Simulation summary

1. HfNb$_2$C$_3$ (#12), C2/m order with 39% unlike pairs: DFT-PBE formation energy from the elements -0.76 eV atom⁻¹
2. HT-clinoenstatite MgSiO$_3$, -0.75% biaxial strain in the (001) plane: PET-OMat-S (machine-learned potential) strain energy 0.720 meV per atom, average in-plane stress (tensile positive) -1.377 GPa